crystal	system	method	remark	result
cyclo[C(CH(CH<sub>2</sub>)(CH<sub>3</sub>))CHCHC(CH<sub>3</sub>)CHCH](ads) → cyclo[C(C(CH<sub>2</sub>)(CH<sub>3</sub>))CHCHC(CH<sub>3</sub>)CHCH](ads) + H(ads) on Ru(10-15)	-	harmonic transition-state theory on RPBE//rev-vdW-DF2	-	log10 of the forward rate constant in s⁻¹ at 200 °C 7.0; log10 of the forward rate constant in s⁻¹ at 300 °C 8.0; log10 of the forward rate constant in s⁻¹ at 400 °C 8.7; 300 °C reverse rate constant per site at unit coverages, log10(k/s⁻¹) 3.1
the reaction NH3* → NH2* + H* on Ir(111) precovered with 13.6 F per nm²	1.03 nm² cell	harmonic transition-state theory on optB88-vdW//rev-vdW-DF2	the same calculation in rev-vdW-DF2 missed its lab check on clean surfaces' barriers	log10 of the forward rate constant in s⁻¹ at 200 °C -8.6; log10 of the forward rate constant in s⁻¹ at 300 °C -4.8; log10 of the forward rate constant in s⁻¹ at 400 °C -2.0; 300 °C reverse rate constant per site at unit coverages, log10(k/s⁻¹) 6.9
splitting of adsorbed cyclo[CH(SiCl<sub>3</sub>)CHCHCHCH] into surface-bound Cp and SiCl<sub>3</sub> fragments on the IrSi(011) slab terminated by silicon (cell edges b < a < c)	-	harmonic transition-state theory on rev-vdW-DF2	this method missed its lab check on barriers	log10 of the forward rate constant in s⁻¹ at 200 °C -2.3; log10 of the forward rate constant in s⁻¹ at 300 °C 0.7; log10 of the forward rate constant in s⁻¹ at 400 °C 2.8; 300 °C reverse rate constant per site at unit coverages, log10(k/s⁻¹) -5.8; log10 γ at 300 °C, γ = reaction probability per gas-surface collision -3.2
Mo(PF<sub>3</sub>)<sub>4</sub>(a) → Mo(PF<sub>3</sub>)<sub>3</sub>(a) + PF<sub>3</sub>(a) at the Si-terminated MoSi<sub>2</sub>(112) surface, tetragonal polymorph	-	harmonic transition-state theory on r²SCAN+rVV10//rev-vdW-DF2	the same calculation in rev-vdW-DF2 missed its lab check on barriers; the surface itself rearranges	log10 of the forward rate constant in s⁻¹ at 200 °C 8.8; log10 of the forward rate constant in s⁻¹ at 300 °C 9.6; log10 of the forward rate constant in s⁻¹ at 400 °C 10.2
AlHF(a) → AlH(a) + F(a) on the Rh(111) facet	-	harmonic transition-state theory on rev-vdW-DF2	this method missed its lab check on barriers; a bond is so stretched that an adsorbate may be little more than its pieces	log10 of the forward rate constant in s⁻¹ at 200 °C -12.1; log10 of the forward rate constant in s⁻¹ at 300 °C -7.8; log10 of the forward rate constant in s⁻¹ at 400 °C -4.7
elementary step Al(CH<sub>3</sub>)<sub>2</sub>* + Ti(CH<sub>3</sub>)Cl<sub>3</sub>* → Al(CH<sub>3</sub>)<sub>2</sub>Cl* + Ti(CH<sub>3</sub>)Cl<sub>2</sub>* on the Al-terminated (110) surface of γ-TiAl	-	harmonic transition-state theory on rev-vdW-DF2	this method missed its lab check on barriers; only an estimate, as no saddle converged	log10 of the forward reaction rate per site in s⁻¹ at unit coverages and 200 °C 7.6; log10 of the forward reaction rate per site in s⁻¹ at unit coverages and 300 °C 8.4; log10 of the forward reaction rate per site in s⁻¹ at unit coverages and 400 °C 8.9; 300 °C reverse rate constant per site at unit coverages, log10(k/s⁻¹) 9.5
*AlH<sub>2</sub>(CH<sub>3</sub>) → *AlH(CH<sub>3</sub>) + *H on the Al/Co-terminated CoAl(110) facet	-	harmonic transition-state theory on RPBE//rev-vdW-DF2	-	log10 of the forward rate constant in s⁻¹ at 200 °C 13.0; log10 of the forward rate constant in s⁻¹ at 300 °C 13.1; log10 of the forward rate constant in s⁻¹ at 400 °C 13.1; 300 °C reverse rate constant per site at unit coverages, log10(k/s⁻¹) 11.9; log10 γ at 300 °C, γ = reaction probability per gas-surface collision 0.0
*CH<sub>3</sub>CH<sub>2</sub>CH<sub>3</sub> → *CH<sub>3</sub>CH<sub>2</sub>CH<sub>2</sub> + *H on the N/Ti-terminated TiN(100) facet	-	harmonic transition-state theory on rev-vdW-DF2	this method missed its lab check on barriers	log10 of the forward rate constant in s⁻¹ at 200 °C -2.7; log10 of the forward rate constant in s⁻¹ at 300 °C -0.2; log10 of the forward rate constant in s⁻¹ at 400 °C 1.6; 300 °C reverse rate constant per site at unit coverages, log10(k/s⁻¹) 8.9; log10 γ at 300 °C, γ = reaction probability per gas-surface collision -12.8
reaction HCl* → Cl* + H* on Si-terminated TiSi(210) (axes b < c < a)	-	harmonic transition-state theory on rev-vdW-DF2	this method missed its lab check on barriers; the saddle is mainly another motion than the bond's breaking	log10 of the forward rate constant in s⁻¹ at 200 °C 12.8; log10 of the forward rate constant in s⁻¹ at 300 °C 12.8; log10 of the forward rate constant in s⁻¹ at 400 °C 12.8; 300 °C reverse rate constant per site at unit coverages, log10(k/s⁻¹) 2.6; log10 γ at 300 °C, γ = reaction probability per gas-surface collision 0.0
the reaction SiF2I2* → SiF2I* + I* on Si-terminated PtSi(011) (axes b < a < c)	-	harmonic transition-state theory on rev-vdW-DF2	this method missed its lab check on barriers; the barrier may be too low, as DFT didn't follow the whole path	log10 of the forward rate constant in s⁻¹ at 200 °C 11.1; log10 of the forward rate constant in s⁻¹ at 300 °C 11.5; log10 of the forward rate constant in s⁻¹ at 400 °C 11.8; 300 °C reverse rate constant per site at unit coverages, log10(k/s⁻¹) -1.8; log10 γ at 300 °C, γ = reaction probability per gas-surface collision -1.8
reaction Mo((CH3)3CN)(N(CH3)2)* → Mo((CH3)3CN)* + N(CH3)2* on Mo(111)	-	harmonic transition-state theory on r²SCAN+rVV10//rev-vdW-DF2	the same calculation in rev-vdW-DF2 missed its lab check on barriers	log10 of the forward rate constant in s⁻¹ at 200 °C 4.3; log10 of the forward rate constant in s⁻¹ at 300 °C 5.8; log10 of the forward rate constant in s⁻¹ at 400 °C 6.9; 300 °C reverse rate constant per site at unit coverages, log10(k/s⁻¹) 8.5
reaction Cu(dmap)* → Cu* + dmap* on Al-terminated θ-CuAl2(001)	dmap: 1-dimethylamino-2-propoxide	harmonic transition-state theory on optB88-vdW//rev-vdW-DF2	the same calculation in rev-vdW-DF2 missed its lab check on barriers; the saddle has no imaginary mode on a rigid slab; the surface itself rearranges	log10 of the forward rate constant in s⁻¹ at 200 °C 9.0; log10 of the forward rate constant in s⁻¹ at 300 °C 9.6; log10 of the forward rate constant in s⁻¹ at 400 °C 10.1